DFT results

| Crystal | Space group | Case | Method | Remark | Result |
|---|---|---|---|---|---|
| Mo₃Al | Pm3̄n | substitutional Ga on the Mo site (Ga_Mo), chemical-potential range limited by precipitation of the pure elements or by vacancies forming spontaneously, without other compounds as competing phases | RPBE on r2SCAN geometries | not checked against measurements | solution energy of Ga under Mo-rich conditions, relative to bulk Ga 1.29 eV; solution energy of Ga under Al-rich conditions, relative to bulk Ga 0.98 eV |
| amorphous ternary oxide containing gallium and zinc in a mole ratio of 2 to 1 | - | Ga atom (bonded to 4 O; 3.03 Å from the defect) at interstitial H (charge +1; as a hydroxyl; nearest metals Ga at 2.4 Å, Zn at 2.5 Å, Ga at 2.6 Å, Ga at 3.0 Å and Ga at 3.1 Å) | LAK on r2SCAN geometries | such values missed their lab check; a learned potential made the glass; the sign means little, as η is near 1 | quadrupole interaction constant C_Q of the ⁷¹Ga nucleus 12.6 MHz |
| bare Ir(111) surface | - | band of the rock of CH3 bonded to Si (the highest in wavenumber of 3 such; 3 modes per cell) at the reacting site before the step Cl* + SiMe3* → SiMe3Cl (earlier: SiMe3Cl dissociates at its bond to Cl), lateral cell size 1.0 nm² | r2SCAN+rVV10 | such values missed their lab check in r2SCAN+rVV10 | lower end of the band's harmonic frequency range 818 cm-1; position of the band's highest-lying mode in the harmonic approximation 832 cm-1 |
| reaction Ti(CH3)Cl3(g) + Si2Cl6(g) + 5 H2(g) → TiSi2(s) + CH4(g) + 9 HCl(g) | - | - | optB88-vdW//rev-vdW-DF2 | this method missed its lab check, putting depositions too far uphill | ΔE_elec of reaction 6.39 eV; reaction free energy ΔG(T = 200 °C, pi = 1 bar for each gas) 4.50 eV; reaction free energy ΔG(T = 300 °C, pi = 1 bar for each gas) 4.09 eV; reaction free energy ΔG(T = 400 °C, pi = 1 bar for each gas) 3.69 eV |
| one cadmium atom on an unsupported 1H-WSe₂ monolayer with two neighbouring columns of selenium removed | - | saddle-point geometry for through-sheet diffusion | r2SCAN+rVV10 | - | deformation energy, E_def, of the 2D sheet 0.65 eV |
| amorphous Ga-Zn oxide (Ga:Zn = 1:2) | - | Zn atom (neighbours O at 1.92, 1.96 and 2.00 Å; H at 1.65 Å; nearest metal Zn at 2.62 Å; 1.65 Å from the defect) at an O vacancy holding one H (charge +1; as H on metal; the missing O was bonded to 1 Ga and 3 Zn; nearest metals Zn at 1.8 Å, Zn at 1.9 Å, Zn at 2.8 Å, Ga at 3.0 Å and Zn at 3.2 Å) | HSE06 ΔSCF on r2SCAN geometries | not checked against measurements; a learned potential made the glass; includes a lasting rearrangement of the glass; without the cell's charged background, about 0.2 eV higher per unit of positive charge | Zn 2p chemical shift in binding energy, referenced to the average of all Zn sites in the defect-free film 0.33 eV |
| gaseous Fe(OAc)3⁺ | - | triplet, cation of: tris(acetato)iron | PBE0-D3(BJ)//ωB97X-D3(BJ) | - | electronic energy of the septet relative to the triplet 0.30 eV |
| 2H-MoSe2 | P63/mmc | Ag on Mo's site | DFT-HSE06 | - | q_max (stable charge states) 1 e |
| amorphous Ga2O3 | - | Ga atom (bonded to 4 O at 1.85 to 1.88 Å), defect-free, quenched sample 6 | HSE06 on r2SCAN geometries | such values missed their lab check; a learned potential made the glass | quadrupole interaction constant C_Q of the ⁷¹Ga nucleus 8.4 MHz |
| the second transition state in the aqueous cleavage of the Ga-O bond of Ga(OH)2(H2O)-OSi(OH)3 (a cluster model of a silicate of Ga) by H3PO4 | - | 3 further explicit waters, etchant at 1 mol/L, a path on which the metal first binds the new group; at this point: H transfer | ωB97M-V/SMD//B3LYP-D4 | - | WBI of the Ga–O bond to the leaving group 0.61; IAO charge on the central Ga atom 1.35 e; IAO charge on the leaving O -1.02 e |
| monoclinic HfO₂ | - | substitutional Sc on the Hf site neighboring substitutional Si on the Hf site (Sc_Hf–Si_Hf), charge -1, atom: Sc with 7 O at 2.03 to 2.28 Å, part of the defect | HSE06 ΔSCF on r2SCAN geometries | such values missed their lab check, which had only other elements | ΔEB(Sc 2p) relative to Sc_Hf (q = -1) 0.31 eV |
| hydroxylated (0001) surface of α-Al₂O₃ at a bridging OH coverage of 15.3 nm⁻² | - | band of the Al-O stretch of OH bonded to two Al (3 modes per cell) at the reacting site after the step O-H* + HfBr4 → O-HfBr3* + HBr, lateral cell size 1.4 nm² | DFT-PBEsol | such values missed their lab check in r2SCAN+rVV10; the product may have lower forms; less sure, as it couples to atoms that were held | intensity-weighted band centre (harmonic) 683 cm-1 |